Task: estimate the HSE result for tetragonal Li2BeSiS4 (I-4).
Answer: computed electronic band gap 4.2 eV

Task: estimate the r²SCAN result for the (20-21) hexagonal NbGeH surface (P-6m2).
Answer: surface formation energy 1.9 J m-2

Q: What does AMSET without the carriers' screening of phonons (r2SCAN's bands fitted to HSE06's, with spin-orbit coupling) give for rhombohedral HgAlSbTe (R3m)?
A: The μ_e (AMSET, 600 K) is 503 cm2/V·s, the maximum n-type power factor at 600 K (AMSET) is 5.3 μW/(cm K²), the thermoelectric power from AMSET for 10¹⁹ electrons/cm³ at 600 K is -100 μV/K, the maximum n-type thermoelectric figure of merit at 600 K for an assumed κ_L is 0.26, the AMSET-calculated n-type mobility at 600 K along the axis with the second-highest mobility is 495 cm2/V·s and the 1/τ_POP (electrons, pure crystal, 600 K) is 40.6 per ps.

Q: What does r²SCAN give for Ti4CO (I41md)?
A: The average volume per atom is 13 Å³/atom.

Q: What does r²SCAN give for tetragonal BaLaPb6 (P4/mmm)?
A: The root-mean-square band velocity at E_F is 8.14 10⁵ m/s, the ħω_p,a is 5.46 eV, the intraband plasma frequency for b-axis polarisation is 5.46 eV and the c-axis plasma energy ħω_p is 5.84 eV.

Q: What does r²SCAN give for the (001) surface of Ba5GeBr5 (C2/m)?
A: The surface formation energy is 0.2 J m-2.

Task: estimate the r²SCAN result for GdTiTaO6 (P312).
Answer: bulk modulus B 164 GPa

Task: estimate the r2SCAN+rVV10 result for CdSn2As2 (R-3m).
Answer: ΔE_f 0.0 eV/atom